Simulation summary

r2SCAN meta-GGA gives Sc6Hf2Zr (space group P-6m2) an electron population outside the atomic regions per formula unit of 0.16.
r2SCAN meta-GGA gives Li4Ba (space group P63/mmc) an electron population outside the atomic regions per formula unit of 4.05.
r2SCAN meta-GGA predicts that Y5InGe2 (space group I4/mcm) has an electron population outside the atomic regions per formula unit of 0.18.
r2SCAN meta-GGA predicts that Sr3OsN3 (space group P63/m) has an electron population outside the atomic regions per formula unit of 0.23.
r2SCAN meta-GGA gives Al7S10 (space group R32) an electron population outside the atomic regions per formula unit of 0.41.